Calculated properties

With r2SCAN+rVV10, we obtain for a surface C atom (bonded to 3 H, and to C of the adsorbate; 0.2 Å above the adsorbate-free surface's top heavy atom) beside reacted HCHO (turned into C2H5O (with CH3 from the slab, on Si)) on silylated SiO2 (α-cristobalite, (101) face) with 2.4 –OSi(CH₃)₃ and 2.4 residual OH per nm² (coverage 0.61 per nm²) (remark: one of several forms of this termination; other products may be lower) a bond length C-H of 1.09 Å and a bond length C-C (to the adsorbate) of 1.51 Å.

With r2SCAN+rVV10, we obtain for a C atom (bonded to H and 2 C, and to Ti of the surface) of intact adsorbed RuCp2 on pristine C54 TiSi2(001) (coverage 0.64 per nm²) (remark: the thin slab distorts; the surface is metastable, as it has a lower form; partly dissociated, with a bond stretched by over 18%; a bond of the surface opens) a bond length C-H of 1.08 Å, a shortest bond length C-C of 1.43 Å, a longest bond length C-C of 1.44 Å, a bond length C-Ti (to the surface) of 2.36 Å and a height above the adsorbate-free surface's top heavy atom of 2.4 Å.

Calculations on a C atom (bonded to 3 H and C) of intact adsorbed Pt(MeCp)Me3 on hydroxyl-covered monoclinic ZrO2(-111) with a bridging OH density of 4.5 × 10¹⁴ cm⁻² (coverage 0.75 per nm²) with r2SCAN+rVV10 yield a bond length C-H of 1.09 Å, a bond length C-C of 1.49 Å and a height above the adsorbate-free surface's top heavy atom of 2.9 Å.

With r2SCAN+rVV10, we obtain for a C atom (bonded to 2 H and O, and to O of the surface) of intact adsorbed HCHO on a-HfO2 with OH coverage of 6.7 nm⁻² (coverage 0.84 per nm²) (remark: one small patch, and a learned potential made the glass; at best metastable, as a reacted form is lower; a bond of the surface opens) a bond length C-H of 1.10 Å, a bond length C-O of 1.36 Å, a bond length C-O (to the surface) of 1.47 Å and a height above the adsorbate-free surface's top heavy atom of 1.1 Å.

Calculations on a C atom (bonded to 3 H and C; one of 4 alike) of intact adsorbed Si(OEt)4 on bare (010) surface of NiSi (space group Pnma, b < a and b < c) (coverage 0.44 per nm²) with r2SCAN+rVV10 (remark: the thin slab distorts; the surface is metastable, as it has a lower form) yield a bond length C-H of 1.09 Å, a bond length C-C of 1.51 Å and a height above the adsorbate-free surface's top heavy atom of 3.4 Å.

Calculations on a C atom (bonded to H and 2 C; C-C 1.39 to 1.41 Å; one of 2 alike) of adsorbed HfCp(NMe2)3 (with a ligand detached from its metal) on pristine AlN (10-10) facet (coverage 0.59 per nm²) with r2SCAN+rVV10 (remark: partly dissociated, with a bond stretched by over 18%; at best metastable, as a reacted form is lower) yield a bond length C-H of 1.08 Å and a height above the adsorbate-free surface's top heavy atom of 2.9 Å.

With r2SCAN+rVV10, we obtain for a C atom (in C12H29N3Ta; bonded to 3 H and C; one of 7 alike) of the adsorbed product of the step O-H* + Ta(NtBu)(NEt2)3 → O-Ta(NtBu)(NEt2)2* + HNEt2 on a-Ta2O5 with OH coverage of 4.7 nm⁻² (coverage 0.79 per nm²) (remark: one small patch, and a learned potential made the glass; the surface is metastable, as it has a lower form; the product may have lower forms) a bond length C-H of 1.09 Å, a bond length C-C of 1.53 Å and a height above the adsorbate-free surface's top heavy atom of -0.7 Å.

Calculations on a C atom (bonded to 3 H and C; one of 2 alike) of intact adsorbed iPrOH on bare (010) β-Ga2O3 (coverage 0.73 per nm²) with r2SCAN+rVV10 (remark: the surface is metastable, as it has a lower form) yield a bond length C-H of 1.09 Å, a bond length C-C of 1.51 Å and a height above the adsorbate-free surface's top heavy atom of 2.9 Å.

With r2SCAN+rVV10, we obtain for a C atom (bonded to 2 H and 2 C) of intact adsorbed Si(nPr)(OMe)3 on bare Mo(110) (coverage 0.65 per nm²) (remark: at best metastable, as a reacted form is lower) a bond length C-H of 1.09 Å, a shortest bond length C-C of 1.52 Å, a longest bond length C-C of 1.54 Å and a height above the adsorbate-free surface's top heavy atom of 5.4 Å.

With r2SCAN+rVV10, we obtain for a C atom (in C6H14N; bonded to 3 H and C; one of 4 alike) of the adsorbed product of the step SiH3(NiPr2) → SiH3* + NiPr2* on clean Ge(100)-p(2×2) surface with asymmetric dimers (coverage 0.78 per nm²) (remark: the product may have lower forms) a bond length C-H of 1.09 Å, a bond length C-C of 1.53 Å and a height above the adsorbate-free surface's top heavy atom of 2.0 Å.

Calculations on a C atom (in C13H17HfO; bonded to 3 H and C; 3.1 Å above the adsorbate-free surface's top heavy atom) of reacted Hf(MeCp)2Me(OMe) (split into C13H17HfO (on O) and CH3 (on Ru)) on 0.25 ML O(hcp)/Ru(0001)-(2×2) (coverage 0.57 per nm²) with r2SCAN+rVV10 (remark: other products may be lower) yield a bond length C-H of 1.09 Å and a bond length C-C of 1.49 Å.

Calculations on a C atom (bonded to H, 2 C and Ru; one of 5 alike) of intact adsorbed Ru(EtCp)2 on bare Si0.5Ge0.5(100), with buckled dimers (p(2×2)) (coverage 0.82 per nm²) with r2SCAN+rVV10 (remark: one random arrangement of the alloy; partly dissociated, with a bond stretched by over 18%) yield a bond length C-H of 1.08 Å, a shortest bond length C-C of 1.43 Å, a longest bond length C-C of 1.44 Å, a bond length C-Ru of 2.18 Å and a height above the adsorbate-free surface's top heavy atom of 2.8 Å.

With r2SCAN+rVV10, we obtain for a C atom (in C6H16NSi; bonded to 3 H and C; one of 4 alike) of reacted SiH3(NiPr2) (split into C6H16NSi (on O) and H (on Zn)) on hydroxylated (0001) slab of wurtzite ZnO (bridging OH: 5.6 nm⁻²) (coverage 0.92 per nm²) (remark: the slab has an unscreened polarization field; other products may be lower) a bond length C-H of 1.09 Å, a bond length C-C of 1.53 Å and a height above the adsorbate-free surface's top heavy atom of 3.9 Å.

Calculations on a C atom (bonded to 3 H and C) of intact adsorbed BuOH on hydroxylated anatase TiO2(001), with 4.7 terminal OH per nm² (coverage 0.78 per nm²) with r2SCAN+rVV10 (remark: the real surface's full reconstruction is left out) yield a bond length C-H of 1.09 Å, a bond length C-C of 1.52 Å and a height above the adsorbate-free surface's top heavy atom of 2.2 Å.

With r2SCAN+rVV10, we obtain for a C atom (in C5H14NSi; bonded to 2 H and N, and to 3 Ti of the surface) of reacted SiMe3(NMe2) (split into C5H14NSi (on Ti) and H (on Ti)) on bare Ti(0001) surface (coverage 0.84 per nm²) (remark: other products may be lower) a bond length C-H of 1.11 Å, a bond length C-N of 1.50 Å, a shortest bond length C-Ti (to the surface) of 2.33 Å, a longest bond length C-Ti (to the surface) of 2.44 Å and a height above the adsorbate-free surface's top heavy atom of 1.9 Å.

Calculations on a C atom (in C2H6In; bonded to 3 H and In; C-In 2.17 Å) of the adsorbed product of the step InMe3 → InMe2* + Me* on pristine InP (110) facet (coverage 0.68 per nm²) with r2SCAN+rVV10 (remark: the product may have lower forms) yield a bond length C-H of 1.09 Å and a height above the adsorbate-free surface's top heavy atom of 1.6 Å.